DFT results

According to r2SCAN+rVV10, Gd3I3Si (space group I4132) has a V/N of 31.8 A^3/atom.
According to DFT-r2SCAN, Al2In3Sr3 (space group C2/m) has an ε_2 at 0.5 eV excluding the intraband (Drude) term of 67, an ε_2 at 0.75 eV excluding the intraband (Drude) term of 41, an ε_2 at 1 eV excluding the intraband (Drude) term of 34, an ε_2 at 1.25 eV excluding the intraband (Drude) term of 26, an ε_2 at 1.5 eV excluding the intraband (Drude) term of 19 and an ε_2 at 2 eV excluding the intraband (Drude) term of 18.
According to DFT-r2SCAN, O6Sb2Zn (space group P-31m) has a heat of formation of -1.52 eV atom⁻¹.
At the DFT-r2SCAN level, Al2CaYZn2 (space group P-3m1) (remark: metallic, and in good metals electrons carry most of the heat) shows a K/G of 1.26, a longitudinal sound velocity v_L of 5.37 km/s, a transverse sound velocity of 3.33 km/s, a mean acoustic wave velocity of 3.67 km/s, a Debye temperature T_D of 393 K and an amorphous limit of the lattice thermal conductivity of 0.87 W/m·K.
At the DFT-r2SCAN level, Au3Pd4Sn (space group I4/mmm) shows a heat of formation of -0.28 eV atom⁻¹.
At the DFT-r2SCAN level, Ta3NbZn8 (space group P3m1) shows a width of the energy range where the principal components of Re ε differ in sign of 0.00 eV and an average interband ε₂ between 800 and 2500 nm of 45.
According to DFT-r2SCAN, Ti6In2S (space group P-62m) has an electric field gradient V_zz at In of 18.4 ×10²¹ V/m², an In-site field-gradient asymmetry parameter of 0.00, an absolute value of the nuclear quadrupole coupling constant of indium of 344 MHz, a highest NQR transition frequency for In of 57.3 MHz, an electric field gradient V_zz at S of -3.53 ×10²¹ V/m² and a S-site field-gradient asymmetry parameter of 0.00.
According to DFT-r2SCAN, In2Pd4Sr3 (space group C2/m) has an elastic tensor component C11 of 72.4 GPa, an elastic tensor component C12 of 39.0 GPa, an elastic tensor component C13 of 38.2 GPa, an elastic tensor component C22 of 106 GPa, an elastic tensor component C23 of 55.8 GPa and an elastic tensor component C33 of 92.3 GPa.
According to r2SCAN+rVV10, Bi2Eu2OSr2 (space group I4/mmm) has an average Bader volume of Sr of 21.9 Å³, an average Bader volume of Eu of 20.6 Å³, an average Bader volume of Bi of 54.9 Å³ and an average Bader volume of O of 15.6 Å³.
According to r2SCAN+rVV10, C28H24N2S2 (space group P-1) has a calculated E_g of 2.06 eV.
At the DFT-r2SCAN level, CoPt12Sn3 (space group P4/mmm) shows an elastic tensor component C11 of 307 GPa, an elastic tensor component C12 of 186 GPa, an elastic tensor component C13 of 187 GPa, an elastic tensor component C33 of 299 GPa, an elastic tensor component C44 of 78.0 GPa and an elastic tensor component C66 of 79.9 GPa.
At the DFT-r2SCAN level, InPSc3 (space group Pm-3m) shows an unscreened Drude plasma energy of 2.46 eV, a first (lowest) plasmon energy of 7.06 eV, a solar absorptance of an opaque sample of 49 %, a visible light transmission (VLT) through a 10 nm film of 21 % and an average interband ε₂ between 800 and 2500 nm of 15.
According to DFT-r2SCAN, BaGe4LaNi2 (space group Amm2) has a minimum Ni–Ge interatomic distance of 2.33 Å, a minimum La–Ge interatomic distance of 3.19 Å and a minimum Ba–Ge interatomic distance of 3.30 Å.
According to r2SCAN+rVV10, AuSn3Se2 (space group I4/mmm) has a minimum Au–Sn interatomic distance of 2.79 Å and a minimum Sn–Se interatomic distance of 2.92 Å.
At the r2SCAN+U level, MnNaO2 (space group Pmmn) shows a bulk modulus of 104 GPa.
At the r2SCAN+rVV10 shifted to the HSE06 gap level, C15H12N4O4 (space group P-1) shows a photon energy at which the direct absorption coefficient reaches 1 μm⁻¹ of 3.51 eV, a calculated absorption onset energy minus bandgap of 0.08 eV, a photon energy at which the direct absorption coefficient reaches 10 μm⁻¹ of 4.29 eV, a direct-transition absorption coefficient α(589 nm) of 0.00 per μm and an ideal solar cell efficiency for a 0.5 μm thick absorber with direct absorption only of 1.1 %.
According to DFT-r2SCAN, AsGd2O2SbZn2 (space group P4mm) has a V/N of 18.7 A^3/atom.
At the r2SCAN+rVV10 shifted to the HSE06 gap level, Ba4BiOSb (space group I4mm) shows a long-wavelength index of refraction of 2.90, an ion-clamped dielectric constant of 8.38, a n(589 nm) of 3.53, a long-wavelength birefringence of 0.055, a birefringence at a wavelength of 589 nm of 0.479 and a photon energy at which the direct absorption coefficient reaches 1 μm⁻¹ of 1.15 eV.
At the DFT-r2SCAN level, VSi2 (space group I4/mmm) shows an ε_1 at 633 nm of 13 and an optical dielectric constant (imaginary part, 633 nm) of 8.6.
At the r2SCAN+rVV10 level, AsBr3S24 (space group R3m) shows an average Bader volume of As of 21.1 Å³, an average Bader volume of S of 25.1 Å³ and an average Bader volume of Br of 37.7 Å³.
At the DFT-r2SCAN level, Ga6ScY (space group P4/mmm) shows an ε_2 at 0.5 eV excluding the intraband (Drude) term of 52, an ε_2 at 0.75 eV excluding the intraband (Drude) term of 21, an ε_2 at 1 eV excluding the intraband (Drude) term of 18, an ε_2 at 1.25 eV excluding the intraband (Drude) term of 33, an ε_2 at 1.5 eV excluding the intraband (Drude) term of 43 and an ε_2 at 2 eV excluding the intraband (Drude) term of 35.
At the DFT-r2SCAN level, Ba2EuNbO6 (space group Fm-3m) shows an electric field gradient V_zz at Ba of -0.43 ×10²¹ V/m², a Ba-site field-gradient asymmetry parameter of 0.00, an absolute value of the nuclear quadrupole coupling constant of barium of 2.45 MHz, a highest NQR transition frequency for Ba of 1.22 MHz, an electric field gradient V_zz at Nb of -0.55 ×10²¹ V/m² and a Nb-site field-gradient asymmetry parameter of 0.00.
At the DFT-r2SCAN level, CRuSc2Zn (space group P4/mmm) shows a Sc 3d PDOS at E_F (states/eV/Sc atom) of 0.32, a Ru 4d PDOS at E_F (states/eV/Ru atom) of 0.27, a Zn 3d PDOS at E_F (states/eV/Zn atom) of 0.005 and a C 2p PDOS at E_F (states/eV/C atom) of 0.058.
At the r2SCAN+rVV10 level, H6KNiRb (space group P3m1) shows an absolute value of the nuclear quadrupole coupling constant of potassium of 3.92 MHz, a highest NQR transition frequency for K of 1.96 MHz, an electric field gradient V_zz at Ni of -0.75 ×10²¹ V/m², a Ni-site field-gradient asymmetry parameter of 0.00, an absolute value of the nuclear quadrupole coupling constant of nickel of 2.94 MHz and a highest NQR transition frequency for Ni of 1.47 MHz.